Computed values

BrCsIK (space group R3m); GGA-PBEsol; lowest optical phonon frequency at Γ (imaginary shown as negative): 53.25 1/cm; ⟨ε∞⟩: 2.815; long-wavelength index of refraction (isotropic average): 1.678; optical anisotropy Δn (ne − no): 0.006
Ge2La2Se (space group R-3m), at 4 GPa; mBEEF; volume per atom: 24.5 Å^3/atom
AgMgRhH6 (space group F-43m); mBEEF; E_f: -0.10 eV atom⁻¹
InPd (space group P6_3/mmc); HSE03 (remark: without LO-TO splitting); highest phonon wavenumber at q = 0 (without LO–TO splitting): 185 1/cm
Al4NbTa (space group F-43m); GGA-PBEsol; bulk modulus: 152 GPa
CuO2Pd (space group R-3m); GGA-PBEsol; volume per atom: 10.9 Å^3/atom
Mg3Pd4Ti (space group P4/mmm); PET-OMat-S (machine-learned potential); volume per atom: 16.2 Å^3/atom
PdPtSi4 (space group P4/mmm), at 5 GPa; r²SCAN; lattice parameter a: 4.030 Å; lattice parameter c: 5.727 Å; density: 7.388 g/cm^3; average nearest-neighbour interatomic distance: 2.468 Å; shortest Si nearest-neighbour distance: 2.466 Å; d_max from Si to its first coordination shell: 2.884 Å
Bi2N (space group R-3m); LDA; theoretical band gap: 0.00 eV
Sr2Mn2OS2F2 (space group I4/mmm); r²SCAN (remark: doubtful); hole eff. mass (directional harmonic avg.): 2.334 m_0
TiPdAu (space group I4mm), -1.5% biaxial strain in the (110) plane; MS0; density of electronic states g(E) within roughly 0.2 eV on either side of the Fermi level: 0.395 states/eV per atom; Fermi-surface average of vF: 4.474 10⁵ m/s; total energy per atom referenced to zero strain: 9.702 meV/atom; average in-plane stress (tensile positive): -6.699 GPa
Al2Cu5Zn (space group Cmmm); LDA; density of electronic states g(E) within roughly 0.2 eV on either side of the Fermi level: 0.208 states/eV per atom
LaNRu2Si2 (space group I4/mmm); HSE; bulk modulus: 189 GPa
IrPtW2 (space group P4/mmm); RPA@r2SCAN; relative energy vs. the Pmm2 polymorph: 48.37 meV/atom
Mg4N2BrI (space group R-3m); HSE; electron band mass: 0.20 m_0
Hg3Mg3O8Zn2 (space group P4mm); optB88-vdW+U; density of electronic states g(E) within roughly 0.4 eV on either side of the Fermi level: 0.075 states/eV per atom